Computed values

We ran HSE06 hybrid DFT on the (10-10) surface of Ca3N2 (R-3c) (3.5 Å film) and found that its theoretical band gap is 1.0 eV. In experiments on bulk Ca3N2 (α, anti-bixbyite, Ia-3), the band gap is 1.55 eV.
We ran DFT (PBEsol) on ordered BaCu₂As₀.₅Sb₁.₅ (No. 21) and found that its density of states within about 0.4 eV of the Fermi energy is 0.331 states/eV per atom.
When Ca₂CdAsBi (110) (No. 36) (8.6 Å thick) is calculated with r2SCAN+D3(BJ)-ATM, the EA is 2.5 eV.
We ran N12 on a Sn-on-In substitution in AgInGeS₄ (No. 82) (1 in every 5 substituted) and found that its maximum local spin moment is 0.156 μB.
When CuGa₂PS₂ (No. 119) is calculated with TM, the theoretical band gap is 0.6 eV.
We ran HSEsol on YbRu₂Ge₂ (No. 139) and found that its theoretical band gap is 0.0 eV.
We ran r2SCAN meta-GGA on a neutral Al-on-As antisite (site 1 of 7) in ordered In₀.₁₂₅Al₀.₈₇₅As₀.₈₇₅Sb₀.₁₂₅ (No. 8) (48-atom supercell, referenced to the pure elements) (remark: doubtful) and found that its formation energy is 4.0 eV.
When ZrPd₃ (100) (No. 139) (7.9 Å thick) is calculated with DFT-LDA, the WF is 4.6 eV.
When a Mo-on-Cu substitution in rhombohedral LaCuO₃ (1 in every 8 substituted) is calculated with HSE06 hybrid DFT (remark: doubtful: the cells may differ in a second way, such as a distortion that only some of them made, so their differences needn't come from the stated change), the density of states within about 0.4 eV of the Fermi energy is 0.093 states/eV per atom.
We ran SG4 on a C-on-B substitution (site 2 of 6) in Na₃B₂₀ (No. 10) (1 in every 40 substituted) and found that its density of states within about 0.4 eV of the Fermi energy is 0.045 states/eV per atom.
When ordered SnS₀.₂Se₀.₈ (No. 139) is calculated with PET-MAD-S 1.6 (machine-learned potential) (remark: without LO-TO splitting), the highest optical phonon frequency at Γ is 175 cm-1.
We ran BEEF-vdW on the (10-11) surface of corundum-type V2O3 (R-3c) (6.0 Å film) and found that its theoretical band gap is 0.0 eV. Measurements on bulk V2O3 (monoclinic, C2/c) find an optical gap of 0.66 eV (low-temperature insulating phase).
We ran DFT (PBEsol) on Mg2Rh2Al (P4/mbm) and found that its density of states within about 0.4 eV of the Fermi energy is 0.269 states/eV per atom.
When In3GaN2As2 (Cmm2) is calculated with r2SCAN meta-GGA, the cell parameter a is 7.560 Å, the b lattice parameter is 7.790 Å and the c-axis length is 5.431 Å.
We ran DFT (PBEsol) on CsScMnBr₆ (112̄0) (No. 149) (6.8 Å thick) and found that its theoretical band gap is 2.2 eV.
We ran TM on YNbAsO (P4/nmm) (remark: doubtful: it includes the strain energy of another functional's geometry) and found that its ΔE_f is -2.0 eV atom⁻¹.
We ran BLYP on Cu2Ge (P4/nmm) and found that its density of states within about 0.4 eV of the Fermi energy is 0.332 states/eV per atom.
We ran HSE06 hybrid DFT on the neutral N self-interstitial in InGa₆N₇ (No. 146) (supercell of 28 atoms) (remark: doubtful) and found that its theoretical maximum gap around the Fermi energy is 1.273 eV.
When ZrPd₂Al₅ (100) (No. 139) (4.1 Å thick) is calculated with HSE06 hybrid DFT (remark: doubtful: it includes the strain energy of another functional's geometry), the surface energy σ is 1.7 J/m².
When a neutral vacancy on the Ge sublattice (site 5 of 8) in ordered Ge₀.₈Si₀.₂ (No. 8) (supercell of 50 atoms) is calculated with r2SCAN meta-GGA, the average nearest-neighbor outward relaxation at the defect site is -0.301 Å and the greatest distance moved by any host atom is 0.394 Å.
We ran DFT (PBEsol) on a neutral vacancy on the In sublattice in ZrCoZnIn (No. 216) (32-atom supercell, referenced to the pure elements) and found that its formation energy is 1.0 eV.
We ran r2SCAN+rVV10 on ordered Hf₀.₈Zr₀.₂Co (110) (No. 123) (8.8 Å thick) and found that its density of states within about 0.2 eV of the Fermi energy is 0.630 states/eV per atom, its spin polarization near the Fermi level is 4.92 % and its maximum local spin moment is 1.405 μB.
When a neutral O interstitial in CsAgO (I4/mmm) (36-atom cell) is calculated with DD-PBE0, the theoretical electronic gap between occupied and empty levels is 2.339 eV.
When an In-on-Cu substitution in L12 AuCu₃ (No. 221) (16.7% In substitution) is calculated with DFT-LDA, the density of states within about 0.4 eV of the Fermi energy is 0.295 states/eV per atom.